With r2SCAN, we obtain for intermetallic Ir3Co5 (space group No. 139) a unit-cell parameter a of 5.272 Å and a c lattice constant of 7.199 Å. With r2SCAN, we obtain for barium indium oxide (BaIn2O4) (space group No. 11) a unit-cell parameter a of 6.379 Å, a b of 4.352 Å and a c lattice constant of 8.089 Å. Calculations on MgCdSTe (space group No. 24) with r2SCAN yield a unit-cell parameter a of 6.146 Å, a b of 6.153 Å and a c lattice constant of 12.20 Å. Calculations on Pb substituting for Cr in CrAsO4 (space group Pnma) (1 in 8) with r2SCAN yield a unit-cell parameter a of 9.064 Å, a b of 6.414 Å, a c lattice constant of 4.825 Å, an average bond length at the dopant site (6 nearest neighbors) of 2.295 Å and a relative change in volume per atom of 4.292 %. Calculations on Y substituting for Sc in Sc2Pd8Te (space group P4/mmm) (1 in 6) with r2SCAN yield a unit-cell parameter a of 4.046 Å, a c lattice constant of 11.36 Å, an average bond length at the dopant site (12 nearest neighbors) of 2.872 Å and a relative change in volume per atom of 1.133 %. Calculations on intermetallic Mg5AgZn2 (space group No. 140) with r2SCAN (remark: doubtful: the k-mesh, or the interpolation on it, may be too coarse) yield a unit-cell parameter a of 7.053 Å and a c lattice constant of 12.47 Å. Calculations on titanium tungsten carbide (Ti2W2C3) (space group No. 12) with r2SCAN yield a unit-cell parameter a of 10.06 Å, a b of 3.038 Å, a c lattice constant of 5.250 Å, a crystallographic density Dx of 10.54 g/cc, an average nearest-neighbor distance of 2.097 Å and a lattice parameter β (conventional cell) of 101.2 deg. With r2SCAN, we obtain for K substituting for Sr in Sr2ZrMnO6 (space group Fm-3m) (1 in 8) (remark: not the ground state) a unit-cell parameter a of 7.917 Å, an average bond length at the dopant site (12 nearest neighbors) of 2.862 Å and a relative change in volume per atom of 0.168 %. With r2SCAN, we obtain for an Ir_Fe center (6-fold site) in iron oxide (Fe3O4) (space group No. 141) (substituted fraction x = 1/12) a unit-cell parameter a of 5.981 Å, a c lattice constant of 8.475 Å, an average bond length at the dopant site (6 nearest neighbors) of 2.053 Å and a relative change in volume per atom of 0.478 %. Calculations on a (010) surface slab of cadmium nickel fluoride (CdNiF4) (thickness ≈ 10 Å, indexed as {110} in the underlying tetragonal cell) with PBEsol yield a unit-cell parameter a of 3.238 Å, a b of 6.932 Å, an average nearest-neighbor distance of 2.040 Å and a separation of the outermost nuclei along the surface normal of 9.398 Å. Calculations on a Ga_Si center in β-ZrSi (substituted fraction x = 1/12) with r2SCAN yield a unit-cell parameter a of 3.775 Å, a b of 9.984 Å, a c lattice constant of 3.765 Å, an average bond length at the dopant site (9 nearest neighbors) of 2.748 Å and a relative change in volume per atom of 0.699 %. Calculations on a Ba_Sr center (next to 12 Al, 3 Ca and 1 Sr) in intermetallic Sr3CaAl8 (space group No. 160) (substituted fraction x = 1/12) with r2SCAN yield a unit-cell parameter a of 5.802 Å, a c lattice constant of 28.42 Å, an average bond length at the dopant site (16 nearest neighbors) of 3.454 Å and a relative change in volume per atom of 0.641 %. With r2SCAN, we obtain for intermetallic PdIn (space group No. 191) a unit-cell parameter a of 5.607 Å and a c lattice constant of 4.477 Å. Calculations on a Nb_Ti center (8-fold site) in hexagonal Ti5Si3 (substituted fraction x = 1/30) with r2SCAN yield a unit-cell parameter a of 7.454 Å, a c lattice constant of 5.116 Å, an average bond length at the dopant site (8 nearest neighbors) of 2.630 Å and a relative change in volume per atom of 0.355 %. Calculations on As substituting for N in VTi3C3N (space group R3m) (1 in 4) with r2SCAN yield a unit-cell parameter a of 3.063 Å, a c lattice constant of 29.82 Å, an average bond length at the dopant site (6 nearest neighbors) of 2.354 Å and a relative change in volume per atom of 4.755 %. With r2SCAN, we obtain for Ti10Ge3Si3 (space group No. 189) a unit-cell parameter a of 7.494 Å and a c lattice constant of 5.158 Å. With PBEsol, we obtain for a Ba_La center in infinite-layer LaNiO2 (substituted fraction x = 1/8) a unit-cell parameter a of 3.883 Å, a c lattice constant of 3.403 Å, an average bond length at the dopant site (8 nearest neighbors) of 2.704 Å and a relative change in volume per atom of 1.425 %. With r2SCAN, we obtain for intermetallic Ni3ZnAl2 (space group No. 123) a unit-cell parameter a of 2.864 Å and a c lattice constant of 8.542 Å. With r2SCAN, we obtain for Sb substituting for Si in SrPd2GaSi (space group P4/nmm) (1 in 8) a unit-cell parameter a of 4.361 Å, a c lattice constant of 10.23 Å, an average bond length at the dopant site (5 nearest neighbors) of 2.732 Å and a relative change in volume per atom of 1.712 %. Calculations on a Cd_Cr center in chromium nitride (CrN) (space group No. 139) (substituted fraction x = 1/16) with r2SCAN yield a unit-cell parameter a of 2.965 Å, a c lattice constant of 4.176 Å, an average bond length at the dopant site (6 nearest neighbors) of 2.233 Å and a relative change in volume per atom of 2.562 %. Calculations on a Br_C center in NaCl-type HfC (substituted fraction x = 1/16) with r2SCAN yield a unit-cell parameter a of 4.697 Å, an average bond length at the dopant site (6 nearest neighbors) of 2.551 Å and a relative change in volume per atom of 3.676 %. Calculations on Mg8Pd19AuP8 (space group I4/mmm) with r2SCAN yield a unit-cell parameter a of 8.095 Å and a c lattice constant of 16.90 Å. With r2SCAN, we obtain for Ru4RhAl5 (space group P4/mmm) a unit-cell parameter a of 2.980 Å and a c lattice constant of 14.91 Å. With r2SCAN, we obtain for intermetallic MgZrNi2 (space group No. 38) a unit-cell parameter a of 3.920 Å, a b of 3.408 Å, a c lattice constant of 9.479 Å, a crystallographic density Dx of 6.107 g/cc, an average nearest-neighbor distance of 2.530 Å and a minimum distance between any two atoms of 2.400 Å. With r2SCAN, we obtain for an Ir_Mo center (site 1 of 2) in β′-MoO3 (substituted fraction x = 1/8) a unit-cell parameter a of 7.320 Å, a b of 7.419 Å, a c lattice constant of 10.46 Å, an average bond length at the dopant site (4 nearest neighbors) of 1.867 Å and a relative change in volume per atom of -2.988 %. Calculations on a P_Se center in PbB2Se4 (space group No. 97) (substituted fraction x = 1/16) with r2SCAN yield a unit-cell parameter a of 7.517 Å, a c lattice constant of 5.495 Å, an average bond length at the dopant site (2 nearest neighbors) of 1.962 Å and a relative change in volume per atom of -0.753 %. With r2SCAN, we obtain for barium yttrium zinc germanide (BaYZn2Ge2) (space group No. 194) a unit-cell parameter a of 4.252 Å and a c lattice constant of 18.11 Å. Calculations on a Ga_Zn center in copper zinc oxide (Cu2ZnO4) (space group No. 141) (substituted fraction x = 1/4) with r2SCAN (remark: not the ground state) yield a unit-cell parameter a of 5.849 Å, a c lattice constant of 8.260 Å, an average bond length at the dopant site (4 nearest neighbors) of 1.869 Å and a relative change in volume per atom of -0.001 %. Calculations on a Mn_Ga center in h-GaTe (substituted fraction x = 1/16) with r2SCAN+D3(BJ) yield a unit-cell parameter a of 4.092 Å, a c lattice constant of 16.79 Å, an average bond length at the dopant site (4 nearest neighbors) of 2.615 Å and a relative change in volume per atom of -0.131 %. Calculations on a Pb_Ga center in yttrium gallium aluminum nitride (YGaAl2N4) (space group No. 6) (substituted fraction x = 1/4) with r2SCAN yield a unit-cell parameter a of 5.384 Å, a b of 3.331 Å, a c lattice constant of 5.732 Å, an average bond length at the dopant site (4 nearest neighbors) of 2.256 Å and a relative change in volume per atom of 3.424 %. With r2SCAN, we obtain for N substituting for P (site 1 of 8) in In5Al3P8 (space group Cm) (1 in 16) a unit-cell parameter a of 27.24 Å, a b of 4.007 Å, a c lattice constant of 6.955 Å, an average bond length at the dopant site (4 nearest neighbors) of 2.231 Å and a relative change in volume per atom of -2.917 %. Calculations on hafnium molybdenum nitride (HfMoN) (space group No. 129) with r2SCAN yield a unit-cell parameter a of 3.178 Å, a c lattice constant of 7.808 Å, a crystallographic density Dx of 12.15 g/cc, an average nearest-neighbor distance of 2.233 Å and a mean bond length at the Hf site for 5-fold coordination of 2.257 Å.